Crystal & System & Method & Remark & Lower limit of log10 of the uptake rate on bare Ge over that on SiO2 (400 °C) & Lower limit of log10 of the uptake rate on bare Ge over that on SiO2 (500 °C) & Lower limit of log10 of the uptake rate on bare Ge over that on SiO2 (600 °C) & Upper limit of log10 of the uptake rate on bare Ge over that on SiO2 (400 °C) & Upper limit of log10 of the uptake rate on bare Ge over that on SiO2 (500 °C) & Upper limit of log10 of the uptake rate on bare Ge over that on SiO2 (600 °C) \\
\hline
Ge(100) (bare, buckled dimers, p(2×2)) vs. SiO$_2$ (amorphous, 4.1 OH nm⁻²) & initial uptake of BCl3 with no inhibitor, precursor supplied at 10 Pa & transition-state theory on rev-vdW-DF2//r2SCAN+rVV10 (no better than guessing on published processes) & this method missed its lab check on sticking probabilities; first steps on ideal surfaces, not a film's selectivity; one patch of a glass that a learned potential made; the limits are for a further step that takes 1 s or no time; the slab has a lower form; this approach missed its lab check on selectivity; uptake on bare Ge may be too low & -6.4 & -7.1 & -7.6 & 1.3 & 1.7 & 1.9 \\